[PBEsol ΔSCF on r2SCAN+rVV10 geometries] hydroxylated α-Al2O3(0001) surface with 15.3 bridging OH groups per nm², surface O atom (bonded to H and 2 Al, and to La of the adsorbate; donating 2 H bonds to O; 0.1 Å above the adsorbate-free surface's top heavy atom) beside intact adsorbed LaCp3, 0.73 nm⁻² coverage (remark: its lab check passed, but had no case like this): core-level O 1s binding energy (from the vacuum level of the adsorbate-free surface, calibrated to one measured line) = 535.49 eV, core-level O 1s binding-energy shift (relative to the substrate's own line) = 1.15 eV
[PBEsol ΔSCF on r2SCAN+rVV10 geometries] TiO2(101) (anatase, clean surface), O atom (bonded to H and C, and to Ti of the surface; donating an H bond to O) of intact adsorbed acetylacetone (enol), 0.86 nm⁻² coverage: core-level O 1s binding energy (from the vacuum level of the adsorbate-free surface, calibrated to one measured line) = 539.20 eV, core-level O 1s binding-energy shift (relative to the substrate's own line) = 3.53 eV
[HSE06 ΔSCF on r2SCAN+rVV10 geometries] clean m-HfO2(001), O atom (in C2H5O; bonded to C, and to 2 Hf of the surface) of reacted Si(OEt)4 (split into C6H15O3Si (on Hf and O) and C2H5O (on Hf)), 0.95 nm⁻² coverage (remark: its lab check passed, but had no case like this; the surface is metastable, as it has a lower form; other products may be lower): core-level O 1s binding energy (from the vacuum level of the adsorbate-free surface, calibrated to one measured line) = 537.07 eV, core-level O 1s binding-energy shift (relative to the substrate's own line) = 1.02 eV
[r2SCAN ΔSCF on r2SCAN+rVV10 geometries] α-cristobalite SiO2(101) with 4.9 single silanols per nm², O atom (in C5H12CuNO; bonded to C and Cu; accepting an H bond from O) of the adsorbed product of the step O-H* + Cu(dmap)2 → O-Cu(dmap)* + Hdmap (dmap = 1-dimethylamino-2-propoxo), coverage 0.61 per nm² (remark: its lab check passed, but had no case like this; the product may have lower forms): core-level O 1s binding energy (from the vacuum level of the adsorbate-free surface, calibrated to one measured line) = 537.05 eV, core-level O 1s binding-energy shift (relative to the substrate's own line) = -0.92 eV, initial-state part of the O 1s shift (relative to the substrate's own line) = -0.16 eV, final-state (screening) part of the O 1s shift (relative to the substrate's own line) = -0.76 eV
[PBEsol ΔSCF on r2SCAN+rVV10 geometries] hydroxylated wurtzite ZnO(0001), with 5.6 bridging OH per nm², O atom (in CH3O; bonded to C, and to 3 Zn of the surface) of the adsorbed product of the step OH* + MeOH → OMe* + H2O, coverage 0.92 per nm² (remark: the slab has an unscreened polarization field; the slab's own field lowers the top's lines by roughly 0.2 eV against the substrate's; the product may have lower forms): core-level O 1s binding energy (from the vacuum level of the adsorbate-free surface, calibrated to one measured line) = 534.48 eV, core-level O 1s binding-energy shift (relative to the substrate's own line) = 0.95 eV
[r2SCAN ΔSCF on r2SCAN+rVV10 geometries] (-111)-oriented monoclinic ZrO2 after surface hydroxylation (4.5 × 10¹⁴ OH/cm² in bridging sites), surface O atom (bonded to H and Zr; accepting an H bond from O; 0.4 Å above the adsorbate-free surface's top heavy atom) beside intact adsorbed SiH(NMe2)3, 0.75 nm⁻² coverage (remark: its lab check passed, but had no case like this; a bond of the surface opens): core-level O 1s binding energy (from the vacuum level of the adsorbate-free surface, calibrated to one measured line) = 535.37 eV, core-level O 1s binding-energy shift (relative to the substrate's own line) = 0.71 eV, initial-state part of the O 1s shift (relative to the substrate's own line) = -0.30 eV, final-state (screening) part of the O 1s shift (relative to the substrate's own line) = 1.01 eV
[r2SCAN ΔSCF on r2SCAN+rVV10 geometries] Ir(111), with a quarter layer of O in fcc hollows (2×2), surface O atom (bonded to 2 Ir, and to C of the adsorbate; 0.4 Å above the adsorbate-free surface's top heavy atom) beside intact adsorbed CpH, coverage 0.98 per nm² (remark: its lab check passed, but had no case like this; a bond of the surface opens): core-level O 1s binding energy (from the Fermi level, calibrated to one measured line) = 530.41 eV